Simulation summary

[HSE06] CoMg2In2 (P4/mmm) (remark: doubtful: the cell and its end members may not have kept one structure): E_mix (ref. CoIn4 and CoMg4, both Pm-3m) = -70.16 meV/atom